Task: estimate the r2SCAN on HSE06 geometries result for aluminum-site calcium complexed with a missing oxygen atom in alpha-alumina (R-3c) (charge 0, spin 1/2, about C1 symmetry, nucleus: O with 4 Al at 1.91 to 1.97 Å, 4.22 Å from the atom with the most spin) (remark: in a test radical the isotropic part was over 25% off the all-electron value).
Answer: isotropic ¹⁷O hyperfine coupling a -29.7 MHz and axial ¹⁷O hyperfine coupling b (A∥ = a + 2b) -4.57 MHz

Task: estimate the r2SCAN on HSE06 geometries result for oxygen-site carbon complexed with hafnium-site zirconium in o-hafnium oxide (Pca21) (charge +1, spin 1/2, on the O site with 4 Hf at a mean 2.18 Å, about C1 symmetry, nucleus: O with 2 Hf at 2.03 to 2.08 Å and 1 Zr at 2.24 Å, 2.56 Å from the atom with the most spin) (remark: the electron may be partly the host's own; in a test radical the isotropic part was over 25% off the all-electron value).
Answer: isotropic ¹⁷O hyperfine coupling a -22.4 MHz and axial ¹⁷O hyperfine coupling b (A∥ = a + 2b) -6.65 MHz